First-principles data

| formula | space group | system | method | remark | result |
|---|---|---|---|---|---|
| MgYPt2 | Fm-3m | - | mBEEF | - | average DOS within approximately ±0.2 eV of the Fermi level 0.474 states/eV per atom; mean Fermi speed 7.957 10⁵ m/s |
| ZnSn4(010) | #68 | 11.8 Å thin film | GGA-PBEsol | doubtful | average DOS within approximately ±0.2 eV of the Fermi level 0.408 states/eV per atom |
| Ta2Sn | #139 | - | HSE | - | average DOS within approximately ±0.2 eV of the Fermi level 0.321 states/eV per atom; mean Fermi speed 6.389 10⁵ m/s |
| BaCaCu2Si2(11-20) | #164 | 4.1 Å thin film | LDA | - | average DOS within approximately ±0.2 eV of the Fermi level 1.001 states/eV per atom |
| Sc4PtNi2Au(10-10) | #166 | 5.3 Å thin film | r²SCAN | - | average DOS within approximately ±0.2 eV of the Fermi level 0.761 states/eV per atom |
| Au5Sn4 | #87 | - | HSE | - | average DOS within approximately ±0.2 eV of the Fermi level 0.353 states/eV per atom |
| RbMoTeO6 | P312 | - | LDA | - | average DOS within approximately ±0.2 eV of the Fermi level 0.218 states/eV per atom |
| YZnNiGe2(100) | #119 | 8.0 Å thin film | HSE | - | average DOS within approximately ±0.2 eV of the Fermi level 0.349 states/eV per atom |
| Fe2CoNi3 | P-3m1 | (10-10) surface, 8.5 Å film | LDA | - | average DOS within approximately ±0.2 eV of the Fermi level 1.207 states/eV per atom; spin polarization near E_F -61.19 %; max. atomic spin moment m_s 2.751 μ_B |
| Ti3W4 | Fmm2 | - | r²SCAN | - | average DOS within approximately ±0.2 eV of the Fermi level 1.118 states/eV per atom |
| TiW3 | R-3m | (0001) surface, 5.5 Å film | v2-sregTM | - | average DOS within approximately ±0.2 eV of the Fermi level 1.153 states/eV per atom |
| Y4CS3(100) | #139 | 13.4 Å thin film | HSE | - | average DOS within approximately ±0.2 eV of the Fermi level 0.301 states/eV per atom |
| Ba4Sr2Ca3(100) | #12 | 9.4 Å thin film | optB88-vdW | doubtful | average DOS within approximately ±0.2 eV of the Fermi level 1.530 states/eV per atom |
| BaSrPdGa(11-20) | #160 | 4.4 Å thin film | r²SCAN | - | average DOS within approximately ±0.2 eV of the Fermi level 0.823 states/eV per atom |
| Rb2PdPtO4 | #38 | - | HSE | - | average DOS within approximately ±0.2 eV of the Fermi level 0.512 states/eV per atom |
| ThPtIn(10-10) | #189 | 19.5 Å thin film | r2SCAN+SOC | - | average DOS within approximately ±0.2 eV of the Fermi level 0.589 states/eV per atom |
| Ge6SiC | R3m | (11-20) surface, 5.7 Å film | r²SCAN | - | average DOS within approximately ±0.2 eV of the Fermi level 0.267 states/eV per atom |
| Y3Ge2 | #127 | - | HSE | - | average DOS within approximately ±0.2 eV of the Fermi level 0.679 states/eV per atom |
| AgInSn2 | #123 | - | optB88-vdW | - | average DOS within approximately ±0.2 eV of the Fermi level 0.399 states/eV per atom; mean Fermi speed 9.507 10⁵ m/s |
| Ba2MgSn6 | P-3m1 | (11-20) surface, 10.4 Å film | r2SCAN+D3(BJ)-ATM | - | average DOS within approximately ±0.2 eV of the Fermi level 0.411 states/eV per atom |
| Sc2ZrIn | I4/mmm | (100) surface, 13.1 Å film | r²SCAN | - | average DOS within approximately ±0.2 eV of the Fermi level 1.535 states/eV per atom |
| TaWGe(10-10) | #189 | 12.2 Å thin film | optB88-vdW | - | average DOS within approximately ±0.2 eV of the Fermi level 0.558 states/eV per atom |
| Nb5Se2 | #139 | two-dimensional crystal, 1 ML | rVV10 | - | average DOS within approximately ±0.2 eV of the Fermi level 0.827 states/eV per atom |
| CaZn4Al2 | #139 | - | optB86b-vdW | - | average DOS within approximately ±0.2 eV of the Fermi level 0.417 states/eV per atom |
| HfTaSi | - | (001) film, about 7 Å thick (on the ordered crystal's own axes), with Ti for the outermost Hf | HSE | - | average DOS within approximately ±0.2 eV of the Fermi level 0.555 states/eV per atom |
| Fe2Ir3Zn(101) | #123 | 7.8 Å thin film | r²SCAN | - | average DOS within approximately ±0.2 eV of the Fermi level 0.879 states/eV per atom; spin polarization near E_F 16.43 %; max. atomic spin moment m_s 3.145 μ_B |
| CoCu5Al4 | C2/m | (010) surface, 7.9 Å film | r²SCAN | - | average DOS within approximately ±0.2 eV of the Fermi level 0.405 states/eV per atom; max. atomic spin moment m_s 1.891 μ_B |
| vanadyl molybdate | #8 | - | BLYP | - | average DOS within approximately ±0.2 eV of the Fermi level 0.182 states/eV per atom |
| RuPtZnAl(110) | #216 | 12.7 Å thin film | r2SCAN+SOC | doubtful | average DOS within approximately ±0.2 eV of the Fermi level 0.477 states/eV per atom |
| TiNiSb(110) | #216 | 12.5 Å thin film | HISS | - | average DOS within approximately ±0.2 eV of the Fermi level 0.320 states/eV per atom |
| Pd8Au3 | - | slab model of the (100) surface, parent-cubic {510} orientation, thickness of about 8 Å, with replacement of the outermost palladium by nickel | HSEsol | - | average DOS within approximately ±0.2 eV of the Fermi level 0.391 states/eV per atom; spin polarization near E_F -41.35 %; max. atomic spin moment m_s 1.511 μ_B |
| SrMgGa4 | - | slab model of the (10-10) surface, approximately 12 Å thick, indexed in the ordered unit cell, with Pb on the outermost Ga sites | r²SCAN | doubtful | average DOS within approximately ±0.2 eV of the Fermi level 0.376 states/eV per atom |